Computed values

V_O near the SiO<sub>2</sub>/Si(001) interface, 5.9 Å into the amorphous SiO2 from interface 1, total charge +1, reaction: Si-H-Si → Si-Si + H on a nearby anion by HSE06 + transition-state theory with a kT/h prefactor (remark: one path at one site in one model; not checked against measurements) -> log₁₀ of the forward reaction rate (s⁻¹) including zero-point energy at 125 °C -13.7, log₁₀ of the forward reaction rate (s⁻¹) including zero-point energy at 400 °C -2.6, log10(k<sub>rev</sub>/s⁻¹) with zero-point energy correction at 125 °C -7.9, log10(k<sub>rev</sub>/s⁻¹) with zero-point energy correction at 400 °C 0.8
near-interface N dangling bond back-bonded to two Si for Si<sub>3</sub>N<sub>4</sub> on Si(001), 1.6 Å into the amorphous Si3N4 from interface 1, total charge +1, reaction: N-H → bare N + H in a nearby bond by HSE06 + transition-state theory with a kT/h prefactor (remark: one path at one site in one model; the bonds that change differ from those named; a carrier stays in the bands, so the reacting atoms have another charge; not checked against measurements) -> log₁₀ of the forward reaction rate (s⁻¹) including zero-point energy at 125 °C -15.4, log₁₀ of the forward reaction rate (s⁻¹) including zero-point energy at 400 °C -3.6
dangling orbital on arsenic coordinated by two Ga and one Al in the vicinity of the interface that Al<sub>2</sub>O<sub>3</sub> forms with the As-terminated (001) surface of GaAs, 1.0 Å into the GaAs from interface 2, the lower As-terminated (001) face of GaAs against Al2O3, total charge +1, reaction: among the atoms of As-H, a step that breaks As-H and forms As-H and As-As by r²SCAN + transition-state theory with a kT/h prefactor (remark: one path at one site in one model; a more direct path may be much lower; not checked against measurements) -> log₁₀ of the forward reaction rate (s⁻¹) including zero-point energy at 125 °C 0.2, log₁₀ of the forward reaction rate (s⁻¹) including zero-point energy at 400 °C 5.6, log10(k<sub>rev</sub>/s⁻¹) with zero-point energy correction at 125 °C -3.6, log10(k<sub>rev</sub>/s⁻¹) with zero-point energy correction at 400 °C 3.4
a Ge dangling bond (backed by two Ge and one O) near the interface of GeO2 on Ge(001), 0.9 Å into the Ge from interface 1, total charge 0, reaction: among the atoms of Ge-H + HCl, a step that breaks Ge-H and O-H and forms Ge-Cl and H-H by HISS + transition-state theory with a kT/h prefactor (remark: one path at one site in one model; a more direct path may be much lower; not checked against measurements) -> log₁₀ of the forward reaction rate (s⁻¹) including zero-point energy at 125 °C -2.0, log₁₀ of the forward reaction rate (s⁻¹) including zero-point energy at 400 °C 4.3
normal Si-O bond near the amorphous HfO<sub>2</sub>/amorphous SiO<sub>2</sub> interface (model 2), 0.7 Å into the amorphous SiO2 from interface 1, total charge 0, reaction: Si-O + H2 → Si-H + H-O by r²SCAN + transition-state theory with a kT/h prefactor (remark: one path at one site in one model; an end point may not be fully relaxed; may include a change elsewhere in the stack; not checked against measurements) -> log₁₀ of the forward reaction rate (s⁻¹) including zero-point energy at 125 °C -22.6, log₁₀ of the forward reaction rate (s⁻¹) including zero-point energy at 400 °C -7.8, log10(k<sub>rev</sub>/s⁻¹) with zero-point energy correction at 125 °C 6.3, log10(k<sub>rev</sub>/s⁻¹) with zero-point energy correction at 400 °C 9.3
a Si dangling bond (backed by three N) near the interface of SiO2 on Si3N4, 6.8 Å into the amorphous Si3N4 from interface 1, total charge 0, reaction: Si-H → bare Si + H on a nearby anion by HISS + transition-state theory with a kT/h prefactor (remark: one path at one site in one model; not checked against measurements) -> log₁₀ of the forward reaction rate (s⁻¹) including zero-point energy at 125 °C -23.0, log₁₀ of the forward reaction rate (s⁻¹) including zero-point energy at 400 °C -8.1, log10(k<sub>rev</sub>/s⁻¹) with zero-point energy correction at 125 °C 3.7, log10(k<sub>rev</sub>/s⁻¹) with zero-point energy correction at 400 °C 7.7
O vacancy near the interface of HfO2/SiO2 on Si(001) (model 2), 2.6 Å into the amorphous SiO2 from interface 1, the upper (001) face of Si against SiO2, total charge 0, reaction: Si-Si + H2O → Si-OH + H-Si by r²SCAN + transition-state theory with a kT/h prefactor (remark: one path at one site in one model; may include a change elsewhere in the stack; not checked against measurements) -> log₁₀ of the forward reaction rate (s⁻¹) including zero-point energy at 125 °C 1.0, log₁₀ of the forward reaction rate (s⁻¹) including zero-point energy at 400 °C 6.1, log10(k<sub>rev</sub>/s⁻¹) with zero-point energy correction at 125 °C -31.7, log10(k<sub>rev</sub>/s⁻¹) with zero-point energy correction at 400 °C -13.2
oxygen vacancy (V_O) close to the interface of SnO(001) with amorphous Al<sub>2</sub>O<sub>3</sub>, 6.0 Å into the amorphous Al2O3 from interface 1, total charge 0, reaction: the O vacancy + H2 → 2 H on its cations by RPBE + transition-state theory with a kT/h prefactor (remark: one path at one site in one model; not checked against measurements) -> log₁₀ of the forward reaction rate (s⁻¹) including zero-point energy at 125 °C 5.8, log₁₀ of the forward reaction rate (s⁻¹) including zero-point energy at 400 °C 8.9, log10(k<sub>rev</sub>/s⁻¹) with zero-point energy correction at 125 °C -9.4, log10(k<sub>rev</sub>/s⁻¹) with zero-point energy correction at 400 °C -0.1